{"formula": "amorphous In-Ga-Zn-O (In:Ga:Zn = 1:4:1)", "case": "Zn atom (neighbours O at 1.97, 2.00, 2.01 and 2.02 Å; nearest metal Zn at 3.04 Å), pristine, quenched model 2", "xc": "LAK ΔSCF on r²SCAN geometries", "remark": "not checked against measurements; a learned potential made the glass", "Zn 2p XPS binding energy shift vs. the mean over Zn atoms in the defect-free film [eV]": 0.00}
{"formula": "η2-AlCu", "sg": "No. 12", "case": "structure optimized with r2SCAN, axes chosen so that a > c > b", "xc": "HSE06 + Boltzmann transport with a constant mean free path", "remark": "the same calculation in r2SCAN missed its lab check", "apparent carrier density 1/(e·abs(⟨RH⟩)) at 295 K [×10²² cm⁻³]": 4.29, "ratio of Hall mobility to mean free path (in nm) at 295 K [cm2/V·s]": 1.19}
{"formula": "Zn + Ga system (two neutral atoms in free space)", "case": "CM-frame energies, classical scattering off the repulsive wall of the lowest electronic state found", "xc": "scalar-relativistic r²SCAN", "remark": "not checked against measurements", "momentum transfer cross-section σmt at a collision energy of 100 eV [Å²]": 3.62, "momentum transfer cross-section σmt at a collision energy of 300 eV [Å²]": 2.31, "momentum transfer cross-section σmt at a collision energy of 1000 eV [Å²]": 1.25, "momentum transfer cross-section σmt at a collision energy of 3000 eV [Å²]": 0.630}
{"formula": "AlH2(CH3) adsorbed on Al-terminated RuAl(100)", "xc": "RPBE//rev-vdW-DF2", "remark": "the same calculation in rev-vdW-DF2 missed its lab check on binding energies", "adsorption Gibbs free energy ΔG_ads(T, p) at T = 200 °C and p = 10 Pa, harmonic approximation [eV]": -0.53, "adsorption Gibbs free energy ΔG_ads(T, p) at T = 300 °C and p = 10 Pa, harmonic approximation [eV]": -0.26, "adsorption Gibbs free energy ΔG_ads(T, p) at T = 400 °C and p = 10 Pa, harmonic approximation [eV]": 0.01}
{"formula": "hydroxylated m-ZrO2(-111) surface (4.5 bridging OH/nm²)", "case": "reaction Ru(tmm)(CO)3 → Ru(tmm)(CO)2* + CO (Ru(tmm)(CO)3 = tricarbonyl(trimethylenemethane)ruthenium) at a full inhibitor layer of acetylacetone (enol) (bound by Hacac + OH* → C5H7O2* + H2O; 3.0 per nm²), in-plane cell area 1.33 nm²", "xc": "ωB97M-V//r²SCAN+rVV10", "remark": "not checked against measurements; from a constrained structure, not a true saddle", "apparent barrier (transition state vs. separated reactants) [eV]": 3.56, "activation barrier from the adsorbed state [eV]": 4.08, "shift of the transition-state energy by the inhibitor, inhibited less uninhibited surface, each at its best site [eV]": 2.87}
{"formula": "CH3CH(a) → CH2CH(a) + H(a) on the Ir(111) facet", "xc": "rev-vdW-DF2", "length of the breaking C-H bond in the transition state [Å]": 1.50, "rigid-slab imaginary frequency at the first-order saddle point, given as a positive number [1/cm]": 725, "net Bader charge on the adsorbate in the activated complex [e]": -0.10, "ZPVE correction to the forward barrier height [eV]": -0.11}
{"formula": "Ru(0001)-(2×2) with 0.25 ML of O in hcp sites", "case": "Ga atom (in C4H10Ga; bonded to 2 C, and to 3 Ru of the surface) of reacted GaEt3 (split into C4H10Ga (on Ru) and C2H5 (on Ru)), adsorption density 0.99 nm⁻²", "xc": "PBEsol ΔSCF on r²SCAN+rVV10 geometries", "remark": "its lab check passed, but had no case like this; its calibration, in a metal, may not carry over; other products may be lower", "gallium 2p3/2 electron binding energy below the Fermi level after calibration against a single experimental peak [eV]": 1115.89}
{"formula": "formation of the CH3OCF2⁺/H⁻ ion pair in electron collisions with free CHF2OCH3 molecules", "case": "parent molecule: difluoromethyl methyl ether", "xc": "CCSD(T)//ωB97X-D3(BJ)", "remark": "not checked against measurements", "Eth (thermochemical, 0 K) [eV]": 10.91}
{"formula": "the reactant complex of the gas-phase ligand exchange Nb(CH3)3Cl2 + SiH2Cl2 → Nb(CH3)2Cl3 + SiH2ClCH3", "case": "singlet", "xc": "r²SCAN-D4//ωB97X-D3(BJ)", "remark": "not checked against measurements", "relative enthalpy ΔH at 298 K (isolated reactants taken as zero) [kJ/mol]": -9.0}
{"formula": "Fe + Kr system (two neutral atoms in free space)", "case": "spin treatment: unrestricted, state: lowest found", "xc": "scalar-relativistic r²SCAN", "⟨S²⟩ at 1.2 Å": 2.01, "⟨S²⟩ at 1.3 Å": 2.01, "⟨S²⟩ at 1.4 Å": 2.01, "⟨S²⟩ at 1.5 Å": 2.01, "⟨S²⟩ at 1.6 Å": 2.02, "⟨S²⟩ at 1.8 Å": 6.02}
{"formula": "perovskite SrTiO3 supercell of 8 formula units with 1 Ti replaced by Sr and 1 O removed", "case": "lowest-energy configuration found, zero stress, space group P1, pseudocubic axes with a ≤ b ≤ c", "xc": "PBEsol on r²SCAN+rVV10 geometries", "remark": "this method missed its lab check", "ε∞ along a": 5.38, "ε∞ (E ∥ b)": 5.35, "clamped-ion dielectric constant in the c direction": 5.23}
{"formula": "gas-phase reaction Ir(MeCp)(cod) + H2 → IrH(cod) + MeCpH", "case": "cod: 1,5-cyclooctadiene", "xc": "ωB97M(2)//PBE0-D3(BJ)", "remark": "not checked against measurements", "298 K reaction enthalpy [kJ/mol]": 268.9}